- FeCr3Mo2 in R-3m, at 4 GPa: PET-OMat-S (machine-learned potential) (remark: without LO-TO splitting) top optical phonon 390 cm⁻¹